First-principles data

We ran PBEsol on the (010) face of Ga₃AlAs₂Sb₂ (space group Cm, No. 8) (8.4 Å film) and found that its surface energy per unit area is 0.56 J/m^2. We ran HSE06 on the (100) face of Cd₄ZnSeTe₄ (space group I4̄m2, No. 119) (6.7 Å film) and found that its surface energy per unit area is 0.27 J/m^2. We ran SevenNet-l3i5 (machine-learned potential) on the (100) face of CeIr₂Ge₂ (space group P4/nmm, No. 129) (8.4 Å film) and found that its surface energy per unit area is 1.11 J/m^2. When the (101̄0) face of Y₃AuAl₃Si₂ (space group P6̄2m, No. 189) (17.9 Å film) is calculated with SevenNet-l3i5 (machine-learned potential), the surface energy per unit area is 1.12 J/m^2. When the (110) surface of Mg5PdCu4 (space group P4/mmm) (6.6 Å film) is calculated with PET-OMat-S (machine-learned potential), the surface energy per unit area is 0.98 J/m^2. We ran PBEsol on the (010) surface of La5YAs6 (space group C2/m) (12.8 Å film) and found that its surface energy per unit area is 1.19 J/m^2. When the (110) face of Li₂NiIn (space group F4̄3m, No. 216) (6.5 Å film) is calculated with PET-OMat-S (machine-learned potential), the surface energy per unit area is 0.89 J/m^2. When the (112̄0) face of Ti₂CoAl (space group R3m, No. 160) (8.5 Å film) is calculated with r²SCAN (remark: doubtful), the surface energy per unit area is 1.52 J/m^2.